Simulation summary

GGA-PBEsol gives ScVGe [P-62m] a shear modulus G of 76 GPa and an elastic modulus of 188 GPa. r²SCAN predicts that Be3SiB2 [R-3m] has a shear modulus G of 139 GPa and an elastic modulus of 317 GPa. r²SCAN gives Na7In2IO10 [C2/m] a shear modulus G of 46 GPa and an elastic modulus of 116 GPa. r²SCAN gives Ti3Nb2Mn7 [P-3m1] a shear modulus G of 81 GPa and an elastic modulus of 187 GPa. r2SCAN+rVV10 gives HgPd3Te4 [C2/m] a shear modulus G of 13 GPa and an elastic modulus of 35 GPa. r²SCAN gives Mo2FeB2 [P4/mbm] a shear modulus G of 187 GPa and an elastic modulus of 461 GPa. GGA-PBEsol predicts that K2O [Pnma] has a shear modulus G of 13 GPa and an elastic modulus of 33 GPa. Experiment gives YVO4 (I41/amd) a Young's modulus of 133 GPa. r²SCAN gives YVO4 [P4/nbm] a shear modulus G of 64 GPa and an elastic modulus of 168 GPa.